Relaxed structures from a DFT study of interstitial O near the interface of HfO2/SiO2 on Si(001)

They can include metastable forms and reference structures, such as a clean host or a free molecule. Learned potentials proposed many of the starting structures, and made any amorphous part.

A periodic cell (H4Hf33O131Si122, charge -1, net moment 1 μB), relaxed in r2SCAN:
290
Lattice="10.8885 0 0 0 10.8885 0 1.0762 -0.3654 37.9438" pbc="T T T"
O 2.868 2.725 0.195
O 8.327 8.109 0.237
Si 9.476 9.257 0.232
Si 4.048 3.851 0.268
Si 2.014 7.026 0.334
Si 1.602 1.725 0.407
Si 4.119 9.375 0.387
Si 7.526 1.785 0.528
Si 7.209 6.959 0.474
Si 9.202 3.568 0.579
Si 0.258 8.132 1.518
Si 2.843 0.038 1.593
Si 5.695 2.77 1.633
Si 8.5 0.012 1.693
Si 3.038 5.455 1.707
Si 5.644 8.187 1.728
Si 0.108 2.754 1.849
Si 8.322 5.368 1.777
Si 4.289 1.364 2.946
Si 1.575 4.146 3.049
Si 9.8 6.78 2.965
Si 1.543 9.515 2.97
Si 7.05 9.563 3.018
Si 6.94 4.089 3.137
Si 4.351 6.795 3.106
Si 9.791 1.282 3.177
Si 8.417 8.15 4.343
Si 5.643 0.014 4.361
Si 2.943 2.72 4.353
Si 8.357 2.693 4.426
Si 0.222 5.475 4.419
Si 2.921 8.177 4.368
Si 5.654 5.452 4.511
Si 0.269 10.818 4.47
Si 4.297 9.529 5.735
Si 6.99 1.346 5.759
Si 1.619 1.353 5.76
Si 4.263 4.063 5.775
Si 9.743 4.075 5.75
Si 1.577 6.829 5.756
Si 7.07 6.819 5.774
Si 9.748 9.478 5.768
Si 2.962 -0.001 7.138
Si 8.372 -0.024 7.088
Si 0.223 2.708 7.106
Si 5.646 2.712 7.121
Si 2.916 5.45 7.109
Si 8.4 5.43 7.142
Si 0.215 8.14 7.145
Si 5.672 8.172 7.111
Si 9.727 1.337 8.445
Si 4.322 1.361 8.499
Si 1.564 4.095 8.463
Si 7.011 4.061 8.477
Si 4.304 6.786 8.456
Si 9.752 6.786 8.51
Si 1.583 9.508 8.475
Si 7.036 9.526 8.473
Si 5.703 0.004 9.846
Si 11.064 -0.043 9.808
Si 8.362 2.678 9.834
Si 2.953 2.762 9.813
Si 5.651 5.425 9.838
Si 2.964 8.151 9.832
Si 11.1 5.418 9.867
Si 8.374 8.155 9.851
Si 1.565 1.358 11.051
Si 4.312 4.082 11.239
Si 9.692 4.054 11.18
Si 1.594 6.793 11.188
Si 6.992 6.798 11.188
Si 4.37 9.503 11.165
Si 9.714 9.509 11.237
Si 7.041 1.329 11.264
Si 2.97 0.047 12.37
Si 11.076 2.631 12.441
Si 8.324 5.43 12.549
Si 5.673 2.704 12.618
Si 2.965 5.488 12.59
Si 11.118 8.144 12.554
Si 5.703 8.164 12.618
Si 8.343 -0.077 12.681
Si 1.552 4.011 13.72
Si 1.672 9.581 13.717
Si 4.299 1.262 13.877
Si 9.788 1.287 13.91
Si 9.741 6.768 13.877
Si 6.97 4.109 13.99
Si 4.251 6.912 14.005
Si 7.039 9.439 14.156
Si 2.676 2.472 15.056
Si 8.653 2.912 15.147
Si 10.919 5.137 15.057
Si 0.569 0.153 15.169
Si 3.297 8.767 15.201
Si 5.128 10.382 15.218
Si 5.814 5.761 15.321
O 9.79 4.034 15.549
Si 8.296 7.772 15.467
O 1.591 1.359 15.562
O 7.075 6.721 15.682
H 0.779 5.809 16.134
O 7.971 2.119 16.389
O 3.218 3.235 16.363
O 11.218 10.193 16.533
H 5.385 -0.051 16.611
O 5.033 5.531 16.715
O 2.532 8.651 16.651
O 9 7.939 16.914
Si 1.309 9.319 17.539
O 6.479 3.72 17.736
O 1.118 3.916 17.798
Si 7.765 2.745 17.906
Si 2.646 3.342 17.902
O 10.116 5.775 18.002
O 9.214 3.397 18.139
Si 5.305 4.761 18.132
O 11.298 8.138 18.138
Si 9.866 7.362 18.215
O 2.703 1.864 18.515
Si 10.546 4.278 18.532
O 3.835 4.223 18.598
O 1.974 10.25 18.66
O 7.272 1.657 18.953
O 5.927 5.717 19.261
Si 2.085 0.755 19.523
O 9.084 7.734 19.585
O 0.601 1.258 19.885
O 6.681 10.199 19.91
O 10.775 3.918 20.043
Si 7.497 0.684 20.238
O 9.107 0.52 20.31
O 10.836 6.271 20.676
O 2.986 0.573 20.824
O 7.992 4.795 20.844
Si 6.543 5.471 20.771
Si 10.373 1.187 21.039
Si 9.878 7.485 21.047
O 6.527 7.005 21.398
Hf 5.943 9.086 21.35
O 5.457 4.485 21.506
O 7.005 1.256 21.65
Hf 9.93 4.693 21.659
O 3.239 5.861 21.658
O 10.158 8.91 21.675
O 10.056 2.522 21.963
O 3.101 3.18 22.042
O 4.181 8.312 22.031
O 1.578 7.921 22.064
Si 3.989 4.503 22.16
O 10.917 0.314 22.297
O 9.156 6.675 22.352
Si 2.973 7.28 22.387
O 5.026 10.587 22.599
Hf 3.271 1.1 22.729
O 7.311 9.198 22.678
O 11.42 4.925 23.115
Hf 11.488 9.331 23.118
O 2.471 10.1 23.328
Hf 7.444 7.227 23.377
Hf 6.6 0.783 23.566
O 1.624 1.936 23.579
O 5.003 2.057 23.693
O 3.896 4.69 23.819
Hf 10.433 1.661 23.891
O 6.697 5.338 23.884
O 8.381 1.904 24.004
O 9.097 4.547 24.056
O 3.196 7.258 24.061
Hf 4.292 9.299 24.146
Hf 1.899 3.889 24.159
O 5.681 7.722 24.276
O 11.398 7.859 24.615
O 10.644 -0.18 24.73
Hf 10.344 6.02 24.715
Hf 7.555 3.647 24.919
O 8.688 7.477 24.907
O 6.081 10.173 24.945
Hf 5.059 5.952 25.023
O 3.665 0.421 25.113
O 11.093 3.076 25.255
O 1.303 5.497 25.502
O 6.622 1.64 25.623
Hf 4.594 2.233 25.751
O 2.763 3.067 25.902
O 5.629 4.065 25.881
Hf 2.063 7.351 25.958
O 3.597 8.824 26.043
O 3.709 6.064 26.509
O 6.64 6.346 26.46
O 8.584 9.79 26.54
O 9.775 6.037 26.651
Hf 10.491 10.489 26.741
Hf 6.79 -0.205 26.762
O 1.439 0.825 26.908
O 7.98 3.761 26.885
Hf 8.257 7.607 26.876
O 1.192 9.149 26.884
Hf 3 10.526 26.915
O 9.92 1.514 27.028
Hf 0.947 2.767 27.119
O 4.712 0.86 27.399
O 6.477 8.848 27.619
Hf 6.498 4.899 27.874
O 1.876 6.927 28.078
O 9.906 7.951 28.129
O 10.389 3.926 28.228
O 7.273 1.113 28.254
Hf 8.854 2.528 28.345
O 2.238 3.82 28.333
O 4.907 3.609 28.392
Hf 3.323 5.536 28.459
O 8.013 6.121 28.617
Hf 9.951 5.866 28.755
O 5.17 6.385 28.887
O 2.744 9.721 28.875
O 10.586 10.374 28.876
Hf 11.678 8.547 28.964
Hf 5.587 1.858 29.2
O 0.921 1.895 29.405
O 7.271 3.464 29.42
Hf 5.728 8.32 29.4
O 5.37 10.472 29.721
O 3.711 1.509 29.93
Hf 2.363 2.993 30.193
O 11.067 6.951 30.159
O 9.254 1.901 30.283
O 2.896 5.139 30.391
O 7.346 8.194 30.391
Hf 3.555 10.362 30.525
Hf 10.869 0.521 30.565
O 9.521 4.655 30.791
O 4.363 8.462 30.924
O 0.915 9.384 30.892
O 5.843 2.492 31.262
Hf 7.916 3.242 31.366
O 1.941 0.854 31.646
O 1.061 3.706 31.675
Si 7.694 8.422 31.943
Si 10.576 4.504 31.987
O 3.502 3.399 32.089
O 7.073 4.931 32.097
Hf 11.149 7.871 32.097
O 9.155 7.874 32.233
O 9.876 0.108 32.295
O 2.372 7.229 32.295
O 7.443 9.973 32.317
Hf 2.5 5.199 32.428
Si 4.823 2.608 32.52
O 7.808 1.736 32.675
O 11.218 5.822 32.656
O 6.497 7.606 32.79
O 3.222 9.849 32.757
Si 8.402 0.263 32.913
Hf 4.049 7.964 32.946
Si 2.743 0.483 33.016
O 4.246 1.151 32.972
O 4.721 5.954 32.962
O 9.792 3.583 33.115
Si 6.368 5.949 33.089
O 5.435 3.331 33.864
O 11.205 8.711 33.935
O 1.919 0.781 34.349
O 2.428 5.183 34.424
O 7.179 5.837 34.52
O 8.255 0.062 34.551
Si 9.989 3.439 34.748
O 3.42 7.616 34.849
O 11.509 2.891 35.138
O 8.806 2.506 35.319
O 9.632 4.904 35.334
O 9.261 7.46 35.279
Si 10.767 8.122 35.341
O 3.487 2.544 35.397
Si 5.111 2.801 35.367
Si 2.442 6.444 35.416
Si 7.811 1.24 35.544
Si 1.955 1.961 35.452
Si 8.48 6.054 35.462
O 6.2 1.583 35.556
O 11.83 6.979 35.775
O 5.439 3.807 36.63
O 10.802 9.216 36.6
O 1.86 1.262 36.93
O 2.871 5.859 36.899
O 7.849 5.995 36.977
O 8.142 0.752 37.058
H 5.846 9.58 37.124
H 10.801 3.656 37.223
O 4.112 7.87 37.889

A periodic cell (H4Hf33O131Si122), relaxed in r2SCAN:
290
Lattice="10.8885 0 0 0 10.8885 0 1.0762 -0.3654 37.9438" pbc="T T T"
O 2.858 2.736 0.127
O 8.32 8.118 0.178
Si 9.466 9.272 0.243
Si 4.039 3.859 0.269
Si 1.596 1.738 0.404
Si 2.008 7.052 0.359
Si 4.107 9.393 0.402
Si 7.204 6.976 0.478
Si 7.516 1.802 0.553
Si 9.188 3.584 0.589
Si 0.247 8.153 1.525
Si 2.831 0.057 1.599
Si 5.68 2.786 1.638
Si 8.491 0.025 1.698
Si 3.035 5.468 1.704
Si 5.638 8.201 1.726
Si 0.107 2.772 1.84
Si 8.313 5.391 1.78
Si 4.276 1.384 2.962
Si 9.789 6.801 2.983
Si 1.534 9.536 2.984
Si 7.04 9.579 3.031
Si 6.932 4.11 3.144
Si 1.567 4.165 3.057
Si 4.348 6.81 3.114
Si 9.789 1.301 3.179
Si 5.635 0.034 4.371
Si 2.934 2.745 4.364
Si 8.354 2.712 4.427
Si 0.22 5.498 4.428
Si 2.917 8.195 4.373
Si 8.409 8.174 4.356
Si 5.651 5.474 4.521
Si 0.262 10.843 4.48
Si 1.611 1.379 5.777
Si 6.986 1.37 5.771
Si 4.256 4.089 5.791
Si 9.738 4.098 5.764
Si 7.063 6.843 5.793
Si 1.573 6.853 5.772
Si 4.29 9.549 5.752
Si 9.74 9.506 5.785
Si 8.367 0.004 7.105
Si 0.219 2.736 7.123
Si 5.642 2.738 7.13
Si 2.915 5.479 7.126
Si 5.667 8.198 7.128
Si 2.956 0.025 7.15
Si 8.398 5.457 7.154
Si 0.21 8.167 7.154
Si 4.319 1.387 8.517
Si 9.721 1.369 8.47
Si 1.566 4.123 8.485
Si 7.004 4.09 8.492
Si 4.299 6.817 8.486
Si 9.749 6.815 8.53
Si 1.575 9.537 8.493
Si 7.032 9.554 8.498
Si 11.061 -0.013 9.826
Si 8.352 2.715 9.849
Si 2.959 2.792 9.832
Si 5.698 0.033 9.863
Si 5.653 5.454 9.858
Si 11.102 5.451 9.88
Si 2.955 8.188 9.853
Si 8.372 8.185 9.874
Si 1.566 1.39 11.072
Si 9.688 4.093 11.196
Si 1.588 6.828 11.217
Si 6.994 6.824 11.223
Si 4.358 9.545 11.196
Si 7.031 1.367 11.285
Si 4.321 4.113 11.271
Si 9.71 9.544 11.266
Si 2.971 0.095 12.402
Si 11.066 2.666 12.436
Si 2.968 5.522 12.606
Si 8.344 5.47 12.58
Si 5.685 8.191 12.632
Si 11.113 8.181 12.581
Si 8.334 -0.031 12.697
Si 5.681 2.737 12.658
Si 1.535 4.049 13.718
Si 1.673 9.616 13.747
Si 4.283 1.321 13.934
Si 9.788 1.334 13.931
Si 9.738 6.825 13.941
Si 7.015 4.129 14.034
Si 4.257 6.928 14.048
Si 7.007 9.49 14.16
Si 2.628 2.523 15.075
Si 10.942 5.191 15.082
Si 0.561 0.191 15.167
Si 8.731 2.976 15.194
Si 3.284 8.783 15.223
Si 5.098 10.409 15.244
Si 5.85 5.774 15.316
Si 8.244 7.854 15.473
O 1.571 1.397 15.617
O 9.847 4.092 15.686
O 7.061 6.772 15.773
H 0.843 5.817 16.166
O 3.06 3.331 16.417
O 8.177 2.2 16.523
H 5.371 -0.046 16.645
O 11.2 10.253 16.566
O 5.104 5.423 16.724
O 2.496 8.662 16.69
O 8.905 8.107 16.966
Si 1.289 9.371 17.539
O 6.48 3.578 17.895
Si 7.859 2.739 18.017
Si 2.591 3.389 17.966
O 10.028 5.926 17.999
O 1.067 3.987 18.081
Si 5.307 4.667 18.128
Si 9.793 7.518 18.203
O 11.23 8.254 18.219
O 9.229 3.484 18.508
O 2.682 1.91 18.589
O 3.825 4.222 18.643
Si 10.505 4.509 18.652
O 1.967 10.277 18.693
O 7.443 1.53 18.98
O 5.93 5.595 19.303
Si 2.073 0.766 19.539
O 9.026 7.768 19.643
O 0.575 1.292 19.913
O 6.672 10.084 19.961
Si 7.539 0.553 20.248
O 10.729 4.756 20.224
O 9.136 0.251 20.411
Si 6.38 5.195 20.81
O 2.935 0.577 20.888
Si 10.374 1.047 21.052
O 7.824 4.531 21.062
O 1.871 7.843 21.114
Si 9.209 7.997 21.241
Hf 6.027 8.818 21.303
O 5.293 4.148 21.445
O 6.397 6.671 21.514
O 10.39 8.935 21.642
O 7.102 1.198 21.654
O 3.277 5.737 21.671
Hf 9.703 4.473 21.818
O 10.001 2.426 21.893
O 4.224 8.232 21.983
O 9.306 6.579 22.079
O 7.87 8.595 22.06
O 2.857 3.126 22.179
Si 3.897 4.35 22.206
Si 2.979 7.211 22.252
O 10.99 0.298 22.353
O 1.309 7.418 22.478
O 5.388 10.29 22.565
Hf 3.134 1.025 22.802
O 11.258 4.768 23.158
Hf 11.5 9.316 23.225
Hf 7.572 6.633 23.345
O 2.527 9.9 23.259
Hf 6.567 0.849 23.536
O 4.895 1.959 23.577
O 1.564 1.809 23.728
O 6.449 5.007 23.812
O 3.833 4.578 23.865
Hf 10.404 1.574 23.962
O 8.391 2.002 24.01
O 8.837 4.875 23.96
O 3.329 7.214 24.009
O 5.894 7.611 24.078
Hf 4.43 9.151 24.083
Hf 1.838 3.825 24.175
Hf 10.418 6.025 24.741
O 11.425 7.845 24.715
O 10.606 10.607 24.732
O 8.73 7.459 24.789
O 6.201 10.15 24.884
O 3.669 0.34 25.014
Hf 7.479 3.617 25.017
Hf 5.015 5.926 24.971
O 10.986 3.075 25.272
O 1.377 5.484 25.45
O 6.567 1.671 25.544
Hf 4.528 2.199 25.704
O 2.699 2.999 25.903
O 5.567 4.008 25.93
Hf 2.156 7.322 25.994
O 3.706 8.774 26.005
O 6.699 6.254 26.317
O 3.753 6.024 26.505
O 8.584 9.772 26.517
O 9.775 5.98 26.609
Hf 6.792 -0.248 26.749
O 1.432 0.768 26.84
Hf 8.283 7.585 26.779
Hf 10.5 10.411 26.812
O 7.98 3.752 26.91
O 1.273 9.125 26.864
Hf 3.005 10.472 26.876
O 9.906 1.445 27.032
Hf 0.928 2.707 27.164
O 4.674 0.878 27.327
O 6.482 8.806 27.547
Hf 6.498 4.916 27.892
O 9.968 7.949 28.002
O 1.94 6.906 28.061
O 7.248 1.13 28.185
O 10.375 3.907 28.204
O 2.227 3.794 28.317
Hf 8.859 2.49 28.374
O 4.892 3.666 28.456
Hf 3.368 5.473 28.488
O 8.013 6.173 28.549
Hf 9.943 5.85 28.745
O 5.214 6.389 28.845
O 2.764 9.72 28.848
O 10.605 10.33 28.878
Hf 0.833 8.506 28.968
Hf 5.585 1.877 29.201
O 0.919 1.863 29.343
O 7.288 3.466 29.404
Hf 5.754 8.33 29.382
O 5.393 10.484 29.648
O 3.715 1.505 29.889
O 11.059 6.936 30.102
Hf 2.349 2.972 30.197
O 9.27 1.877 30.269
O 2.895 5.115 30.376
O 7.371 8.212 30.36
Hf 3.586 10.359 30.508
Hf 10.892 0.491 30.586
O 9.529 4.664 30.736
O 4.39 8.471 30.88
O 0.926 9.36 30.875
O 5.843 2.494 31.233
Hf 7.92 3.243 31.391
O 1.934 0.859 31.602
O 1.047 3.686 31.65
Si 7.704 8.405 31.93
Si 10.569 4.504 31.954
O 3.498 3.381 32.062
O 7.062 4.925 32.069
Hf 11.159 7.868 32.13
O 9.166 7.844 32.187
O 9.875 0.09 32.275
O 2.387 7.211 32.252
O 7.455 9.951 32.309
Si 4.824 2.595 32.508
Hf 2.508 5.184 32.456
O 7.803 1.706 32.625
O 11.228 5.816 32.614
O 6.494 7.588 32.746
O 3.199 9.836 32.691
Si 8.401 0.245 32.919
O 4.249 1.115 32.883
O 4.716 5.944 32.938
Si 2.737 0.474 32.989
Hf 4.048 7.954 32.95
O 9.751 3.593 33.059
Si 6.367 5.937 33.086
O 5.434 3.312 33.84
O 11.188 8.719 33.919
O 1.915 0.777 34.31
O 2.429 5.2 34.417
O 8.255 0.065 34.543
O 7.178 5.836 34.499
Si 9.973 3.44 34.721
O 3.407 7.619 34.808
O 11.498 2.883 35.061
O 8.777 2.513 35.249
O 9.249 7.467 35.23
O 3.478 2.539 35.321
O 9.63 4.915 35.274
Si 1.947 1.956 35.435
Si 5.105 2.796 35.368
Si 2.434 6.456 35.434
Si 10.746 8.139 35.351
O 6.189 1.568 35.517
Si 8.477 6.061 35.463
Si 7.803 1.242 35.553
O 11.814 6.982 35.723
O 5.434 3.807 36.607
O 10.8 9.226 36.589
O 1.856 1.27 36.901
O 2.864 5.891 36.898
O 7.857 5.997 36.964
O 8.152 0.784 37.053
H 5.831 9.6 37.135
H 10.75 3.641 37.203
O 4.101 7.891 37.868

A periodic cell (H4Hf33O131Si122), relaxed in r2SCAN:
290
Lattice="10.8885 0 0 0 10.8885 0 1.0762 -0.3654 37.9438" pbc="T T T"
O 2.876 2.723 0.203
O 8.342 8.106 0.245
Si 9.487 9.257 0.222
Si 4.054 3.849 0.26
Si 2.029 7.03 0.318
Si 1.609 1.721 0.401
Si 4.136 9.379 0.389
Si 7.538 1.786 0.519
Si 7.223 6.954 0.469
Si 9.216 3.571 0.574
Si 0.274 8.133 1.523
Si 2.857 0.039 1.604
Si 5.707 2.77 1.64
Si 8.511 0.014 1.695
Si 3.048 5.457 1.708
Si 5.659 8.186 1.733
Si 8.338 5.366 1.785
Si 0.119 2.755 1.852
Si 4.304 1.366 2.954
Si 1.589 4.146 3.05
Si 9.816 6.781 2.97
Si 1.558 9.515 2.978
Si 7.066 9.563 3.022
Si 6.956 4.088 3.145
Si 4.364 6.795 3.108
Si 9.803 1.282 3.181
Si 5.662 0.016 4.376
Si 2.959 2.725 4.368
Si 8.375 2.693 4.444
Si 0.24 5.475 4.433
Si 2.938 8.178 4.385
Si 8.434 8.152 4.357
Si 5.668 5.454 4.522
Si 0.283 10.82 4.482
Si 7.01 1.345 5.778
Si 1.633 1.356 5.773
Si 4.281 4.066 5.791
Si 9.764 4.077 5.767
Si 1.597 6.827 5.773
Si 7.086 6.82 5.787
Si 4.317 9.531 5.751
Si 9.765 9.48 5.783
Si 8.392 -0.025 7.119
Si 0.245 2.711 7.134
Si 5.665 2.715 7.141
Si 2.939 5.453 7.139
Si 5.693 8.174 7.137
Si 2.981 0.004 7.158
Si 8.42 5.434 7.162
Si 0.233 8.142 7.164
Si 9.748 1.341 8.473
Si 4.343 1.363 8.521
Si 1.593 4.094 8.494
Si 7.029 4.067 8.495
Si 4.329 6.791 8.488
Si 9.772 6.789 8.533
Si 1.602 9.511 8.49
Si 7.058 9.523 8.507
Si 11.089 -0.042 9.839
Si 5.721 0.007 9.879
Si 8.376 2.687 9.861
Si 2.988 2.765 9.855
Si 5.681 5.428 9.877
Si 11.127 5.424 9.894
Si 8.397 8.148 9.895
Si 2.983 8.165 9.861
Si 1.599 1.35 11.081
Si 9.711 4.065 11.198
Si 1.622 6.803 11.215
Si 7.02 6.789 11.244
Si 4.385 9.514 11.202
Si 7.054 1.34 11.293
Si 4.354 4.086 11.288
Si 9.742 9.51 11.271
Si 3 0.062 12.442
Si 11.093 2.631 12.447
Si 8.365 5.419 12.619
Si 3.001 5.507 12.624
Si 11.148 8.145 12.598
Si 8.357 -0.068 12.703
Si 5.714 2.711 12.692
Si 5.707 8.165 12.658
Si 1.558 4.032 13.701
Si 1.714 9.563 13.769
Si 9.822 1.283 13.916
Si 9.771 6.785 13.939
Si 4.319 1.29 13.961
Si 7.043 4.082 14.083
Si 4.279 6.915 14.072
Si 7.029 9.467 14.166
Si 2.647 2.519 15.088
Si 10.981 5.157 15.107
Si 0.587 0.148 15.198
Si 8.773 2.892 15.249
Si 3.328 8.774 15.299
Si 5.151 10.401 15.301
Si 5.87 5.756 15.378
Si 8.286 7.836 15.475
O 1.585 1.377 15.56
O 9.896 4.028 15.64
O 7.121 6.734 15.72
H 0.916 5.781 16.158
O 3.031 3.35 16.404
O 8.279 2.065 16.55
O 11.236 10.234 16.584
H 5.458 -0.044 16.686
O 2.523 8.685 16.722
O 5.095 5.468 16.753
O 8.984 8.129 16.905
O 6.43 3.479 17.507
Si 1.318 9.371 17.611
O 10.062 5.92 17.876
Si 7.811 2.736 17.988
Si 2.569 3.389 17.98
O 1.046 3.992 18.053
Si 5.346 4.566 18.09
Si 9.823 7.495 18.179
O 11.269 8.218 18.211
O 9.158 3.558 18.41
O 2.628 1.893 18.542
O 3.846 4.181 18.61
Si 10.47 4.521 18.632
O 1.946 10.295 18.75
O 5.38 7.88 19.007
O 7.325 1.714 19.092
O 6.172 5.188 19.294
Si 2.019 0.814 19.587
O 9.026 7.717 19.56
O 11.389 1.328 19.868
O 6.575 10.273 20.039
O 10.671 4.792 20.182
O 9.055 0.406 20.428
Si 7.443 0.681 20.358
Hf 5.847 8.504 20.656
O 2.842 0.691 20.938
Si 6.4 5.01 20.884
Si 10.341 1.109 21.068
O 7.842 4.398 21.22
Si 9.148 8.019 21.17
O 5.219 4.059 21.477
O 6.307 6.512 21.472
O 10.305 9.001 21.534
O 3.328 5.863 21.625
O 7.047 1.355 21.753
O 7.723 8.485 21.817
O 10.052 2.495 21.926
Hf 9.733 4.532 21.874
O 9.325 6.618 22.038
O 1.616 7.851 22.03
O 4.237 8.373 21.965
O 2.784 3.242 22.224
Si 3.854 4.441 22.227
O 10.968 0.328 22.337
Si 3.056 7.295 22.328
O 4.934 -0.101 22.716
Hf 3.208 1.109 22.871
Hf 0.668 9.295 23.071
O 11.308 4.905 23.163
Hf 7.52 6.769 23.241
O 2.497 10.059 23.402
Hf 6.408 1.003 23.59
O 1.54 1.875 23.795
O 4.87 2.273 23.793
O 6.46 5.117 23.792
O 3.778 4.746 23.861
O 8.857 4.917 23.937
Hf 10.405 1.607 23.966
O 3.308 7.284 24.006
Hf 4.472 9.28 24.002
O 8.376 2.09 24.055
O 5.874 7.677 24.072
Hf 1.839 3.872 24.197
O 11.434 7.871 24.581
O 10.582 -0.231 24.731
Hf 10.394 6.082 24.73
O 8.696 7.493 24.766
O 6.245 10.186 24.805
Hf 7.49 3.7 24.965
Hf 5.027 6.017 24.963
O 3.686 0.549 25.161
O 10.952 3.174 25.282
O 1.341 5.563 25.499
O 6.548 1.704 25.655
O 5.597 4.147 25.895
Hf 2.13 7.408 25.915
O 3.681 8.859 25.931
Hf 4.549 2.331 25.967
O 2.68 3.113 25.954
O 6.668 6.328 26.355
O 3.729 6.114 26.503
O 8.567 9.781 26.53
O 9.731 6.036 26.611
Hf 6.76 -0.215 26.707
Hf 10.476 10.473 26.75
Hf 8.251 7.621 26.752
O 1.216 9.154 26.836
Hf 2.996 10.516 26.842
O 1.416 0.829 26.886
O 7.967 3.778 26.899
O 9.897 1.504 27.015
Hf 0.901 2.768 27.128
O 4.743 0.729 27.429
O 6.435 8.835 27.561
Hf 6.446 4.888 27.829
O 1.871 6.966 28.047
O 9.908 7.959 28.053
O 7.305 1.057 28.228
O 4.945 3.352 28.152
O 10.352 3.941 28.226
Hf 8.827 2.518 28.343
O 2.219 3.837 28.343
Hf 3.242 5.578 28.438
O 7.958 6.144 28.563
Hf 9.886 5.885 28.728
O 5.15 6.318 28.847
O 2.736 9.704 28.833
Hf 11.662 8.554 28.942
O 10.576 10.372 28.872
Hf 5.614 1.741 29.209
O 0.908 1.898 29.387
O 7.226 3.445 29.405
Hf 5.729 8.285 29.359
O 5.381 10.436 29.745
O 3.703 1.477 29.918
O 11.034 6.961 30.121
Hf 2.365 2.974 30.186
O 9.242 1.905 30.273
O 2.947 5.122 30.381
O 7.334 8.187 30.372
Hf 3.532 10.329 30.491
Hf 10.862 0.525 30.561
O 9.487 4.664 30.78
O 4.344 8.415 30.87
O 0.921 9.383 30.872
O 5.821 2.485 31.253
Hf 7.889 3.243 31.352
O 1.925 0.858 31.637
O 1.047 3.722 31.631
Si 7.682 8.423 31.925
Si 10.557 4.507 31.961
O 3.475 3.378 32.097
O 7.061 4.928 32.094
Hf 11.138 7.871 32.079
O 9.145 7.878 32.215
O 9.865 0.104 32.281
O 2.361 7.219 32.269
O 7.432 9.973 32.3
Hf 2.487 5.192 32.412
Si 4.808 2.597 32.517
O 11.204 5.824 32.63
O 7.799 1.735 32.66
O 3.218 9.84 32.711
O 6.486 7.605 32.773
Si 8.39 0.262 32.899
Hf 4.045 7.953 32.909
Si 2.741 0.473 32.998
O 4.242 1.14 32.977
O 4.715 5.947 32.955
O 9.799 3.577 33.099
Si 6.361 5.949 33.085
O 5.427 3.326 33.857
O 11.202 8.704 33.918
O 1.926 0.762 34.342
O 2.419 5.185 34.407
O 8.249 0.06 34.538
O 7.178 5.843 34.515
Si 9.993 3.433 34.731
O 3.416 7.621 34.818
O 11.51 2.877 35.13
O 8.81 2.503 35.306
O 9.635 4.899 35.319
O 9.264 7.457 35.276
Si 10.769 8.119 35.329
Si 1.957 1.946 35.441
O 3.486 2.536 35.398
Si 5.109 2.795 35.359
Si 2.446 6.449 35.394
Si 7.813 1.24 35.533
Si 8.484 6.05 35.452
O 6.203 1.582 35.555
O 11.836 6.982 35.769
O 5.439 3.803 36.625
O 10.805 9.215 36.592
O 1.866 1.253 36.927
O 2.886 5.87 36.881
O 7.864 5.988 36.975
O 8.15 0.755 37.051
H 5.864 9.589 37.13
H 10.815 3.666 37.22
O 4.129 7.876 37.89
